Computed values

| formula | symmetry | case | method | result |
|---|---|---|---|---|
| Sc2PSb | P63/mmc | on the lattice of Sc2PBi | optB88-vdW | DOS within ~0.2 eV of E_F 0.489 states/eV per atom |
| ZrNbCoSi2 | I-4m2 | - | PBEsol | DOS within ~0.2 eV of E_F 0.732 states/eV per atom; spin polarisation in the vicinity of the Fermi level -5.52 %; Voigt–Reuss–Hill shear modulus 53.84 GPa; VRH-averaged elastic modulus E 146.0 GPa; C11 218.5 GPa; C12 148.6 GPa |
| PtZr3Hf3Sb2 | P-62m | ε_biax = +2% in the (0001) plane, all other strains zero | PBEsol | DOS within ~0.2 eV of E_F 0.571 states/eV per atom; energy relative to the unstrained structure 16.41 meV per atom; half-trace of the in-plane stress tensor (compression negative) 5.950 GPa |
| BaAu2As2 | P21/m | - | LDA | DOS within ~0.2 eV of E_F 0.394 states/eV per atom |
| Ir3Cr | Pm-3m | uniaxial strain ε = +0.75% along [111] | PBEsol | DOS within ~0.2 eV of E_F 0.709 states/eV per atom; Fermi velocity averaged over the Fermi surface 5.816 10⁵ m/s; spin polarisation in the vicinity of the Fermi level 40.52 %; maximum local spin moment 1.616 Bohr magnetons; energy relative to the unstrained structure 1.545 meV per atom; uniaxial stress (tension positive) 5.013 GPa |
| CoZr2N2 | I4/mmm | - | PBEsol | DOS within ~0.2 eV of E_F 0.385 states/eV per atom |
| ZrSe | P6_3/mmc | - | r2SCAN | DOS within ~0.2 eV of E_F 0.363 states/eV per atom; Fermi velocity averaged over the Fermi surface 3.850 10⁵ m/s; Voigt–Reuss–Hill shear modulus 72.82 GPa; VRH-averaged elastic modulus E 182.8 GPa; C11 172.3 GPa; C12 92.69 GPa |
| Co6RhAg3 | P3m1 | in the Ir3RhCo6 lattice | PBEsol | DOS within ~0.2 eV of E_F 0.954 states/eV per atom; spin polarisation in the vicinity of the Fermi level -46.97 %; maximum local spin moment 1.750 Bohr magnetons |